First-principles data

* hexagonal CuY2Mg3 (10-10) surface (P63/mmc, no. 194), film thickness 15.2 Å: HSE06 (remark: doubtful: it includes the strain energy of another functional's geometry) specific surface energy 0.91 J m⁻²
* tetragonal Ga4NAs2Sb (I-4, no. 82), point defect O(N), site fraction 1/4: optPBE-vdW calculated occupied-unoccupied gap 0.000 eV
* monoclinic AgYSSe (P21, no. 4): r2SCAN cell volume per atom 23.2 Å^3/atom
* monoclinic CdC4N2H4Cl2 (100) surface (C2/m, no. 12), film thickness 17.3 Å: HSE06 CBM depth below vacuum 3.48 eV
* HfNiP (Pnma), V substituting for Hf, 1 in 8: PBEsol energy of substitution 1.19 eV
* tetragonal B2CS (110) surface (I-42d, no. 122), film thickness 5.8 Å: LDA (remark: doubtful: it includes the strain energy of another functional's geometry) specific surface energy 1.99 J m⁻²
* tetragonal In2Cu4TiSc (P4/mmm, no. 123): vdW-DF-C09 DOS within ~0.4 eV of E_F 0.634 states/eV per atom
* tetragonal Sn2Ca4N (001) surface (I41/amd, no. 141), film thickness 7.2 Å: r2SCAN calculated energy band gap 0.00 eV
* MgZnIn2Si2N6 (P1): PBEsol calculated density 5.327 g/cc, average nearest-neighbour interatomic distance 1.853 Å, cell length a 5.156 Å, b-axis lattice constant 5.661 Å, unit-cell parameter c 5.662 Å, average nearest-neighbor distance around Zn (CN = 4) 2.056 Å
* KOsOBr4 (C2/m), sheet, 2 layers: vdW-DF-cx (remark: doubtful) magnetic moment per atom 0.00 μB/atom
* orthorhombic NiRu3Zr2Si2Ge (Amm2, no. 38): PET-OMat-S (machine-learned potential) cell volume per atom 15.3 Å^3/atom
* Ga4Al4Te3Se5 (P3m1), Sb substituting for Te (site 1 of 3), 1 in 9: r2SCAN+rVV10 (remark: doubtful: it includes the strain energy of another functional's geometry) energy of substitution 1.43 eV
* triclinic Al4Zn4Ag3 (P-1, no. 2), neutral point defect V(Ag) (next to 2 Ag, 5 Al and 5 Zn), 33-atom simulation cell, with respect to the elemental phases: SevenNet-0 (machine-learned potential) defect formation energy 0.51 eV
* Y3Co2Zn (P4/mmm), (110) surface, 4.7 Å film: PBEsol DOS within ~0.2 eV of E_F 1.192 states/eV per atom, spin polarisation near the Fermi level -24.63 %, maximum site-projected spin moment 0.434 μB
* Ag4Al3 (P1): r2SCAN DOS within ~0.4 eV of E_F 0.289 states/eV per atom
* Cd4Sn5GeO16 (P-1), neutral Ge interstitial, 26-atom cell, from the pure elements: PBEsol defect formation energy 0.61 eV
* rhombohedral GaCuAu2Sc4 (11-20) surface (R-3m, no. 166), film thickness 9.4 Å: PBEsol DOS within ~0.2 eV of E_F 0.677 states/eV per atom
* scheelite-type YVO4 (I41/a), Pd substituting for V, 1 in 8: r2SCAN+rVV10 calculated occupied-unoccupied gap 0.302 eV
* triclinic V3Ti2ZrC6 (P-1, no. 2), neutral point defect v(Ti), supercell of 24 atoms: r2SCAN mean outward relaxation of the nearest neighbours around the defect 0.055 Å, displacement d_max of the most displaced host atom 0.156 Å
* hexagonal Sn3Ni2IrLa3 (10-10) surface (P-62m, no. 189), film thickness 12.8 Å: PBEsol DOS within ~0.2 eV of E_F 0.565 states/eV per atom
* FePb2C6N6 (P-3), sheet, 1 layer: r2SCAN+rVV10 CBM depth below vacuum 0.84 eV
* tetragonal Zn2NbHf (P4/mmm, no. 123), point defect Sc(Hf), site fraction 1/8: HSE06 energy of substitution -0.05 eV
* monoclinic PtNbGe (P21/m, no. 11), neutral point defect V(Pt) (next to 4 Ge), 36-atom simulation cell, with respect to the elemental phases: MS0 (remark: doubtful: it includes the strain energy of another functional's geometry) defect formation energy 1.89 eV
* tetragonal Ta4N5 (100) surface (I4/m, no. 87), film thickness 10.2 Å: MACE-MPA-0 (machine-learned potential) specific surface energy 1.85 J m⁻²
* Co8Si (I4/mmm), (110) surface, 5.2 Å film: r2SCAN specific surface energy 2.50 J m⁻²
* tetragonal Zn4RuSc2 (P4/nmm, no. 129), point defect Cd(Zn), site fraction 1/16: AM05 (remark: doubtful: it includes the strain energy of another functional's geometry) energy of substitution 0.49 eV
* triclinic Th2Rb3K5Se8 (P1, no. 1): PBEsol cell volume per atom 37.2 Å^3/atom
* rhombohedral In8As7Sb (R3, no. 146), neutral point defect V(In) (site 4 of 4), 32-atom simulation cell, with respect to the elemental phases: PET-OMAD-S+D3(BJ) (machine-learned potential) defect formation energy 1.73 eV
* tetragonal WHf2Si2 (P4/mbm, no. 127): PBEsol cell volume per atom 16.3 Å^3/atom
* L12 PdCu3 (Pm-3m), Nb substituting for Pd, 1 in 8: r2SCAN energy of substitution 1.48 eV
* orthorhombic BaAsF (110) surface (Cmcm, no. 63), film thickness 8.5 Å: MS-PBEl (remark: doubtful) DOS within ~0.2 eV of E_F 0.308 states/eV per atom
* monoclinic In2Zn5Te6Se2 (Cm, no. 8): HSE06 excess enthalpy over a mechanical mixture of I-4m2 Zn5In2Se8 and I-4m2 Zn5In2Te8 13.10 meV/atom